Q: What does r²SCAN+rVV10 give for MgAl4As4Te in Cmc21?
A: The bulk modulus is 67 GPa.

Task: estimate the r²SCAN result for Li4(BH4)(NH2)3 in I213.
Answer: bulk modulus 24 GPa

Q: What does r²SCAN give for Lu4Ni3Si3I in P6_3/mmc?
A: The bulk modulus is 82 GPa.

Task: estimate the r²SCAN result for LiAgZn4Al2O8 in P2_1.
Answer: bulk modulus 128 GPa

Q: What does r²SCAN give for RuIr2Sn7 in I4/mmm?
A: The bulk modulus is 129 GPa.

Task: estimate the r²SCAN result for Ca4SnSe2S3 in P4/nmm.
Answer: bulk modulus 57 GPa

Q: What does r²SCAN give for Ti4GaGe3Sb3Te in Pm?
A: The bulk modulus is 99 GPa.

Q: What does PBEsol give for Th2HfSnC2 in P6_3/mmc?
A: The bulk modulus is 115 GPa.

Q: What does r²SCAN give for Ru9Zn7Sb8 in Fm-3m?
A: The bulk modulus is 149 GPa.

Q: What does r²SCAN+rVV10 give for NiMnF8 in C2/m?
A: The bulk modulus is 40 GPa.

Q: What does r²SCAN give for MgAl2O4 spinel?
A: The bulk modulus is 204 GPa.
In experiments on it, the bulk modulus is 196.9 GPa (spinel).

Task: estimate the r²SCAN result for Ti9Nb9Zn17Ga37 in Immm.
Answer: bulk modulus 126 GPa

Task: estimate the r²SCAN result for BeSiP2 in I-42d.
Answer: bulk modulus 100 GPa

Q: What does r²SCAN give for La4O4SeS2 in Amm2?
A: The bulk modulus is 84 GPa.

Q: What does r²SCAN+U+rVV10 give for CuNb3O8 in P21/m?
A: The bulk modulus is 34 GPa.

Task: estimate the r²SCAN result for Sc2Th2CN3 in R-3m.
Answer: bulk modulus 165 GPa